First-principles data

According to DFT (LDA), MgTa2Se2S2 (Pnnm, orthorhombic) (remark: doubtful: the gap is so narrow that the bands may be inverted) has a direction-averaged hole mass m_h (harmonic mean) of 0.631 m₀.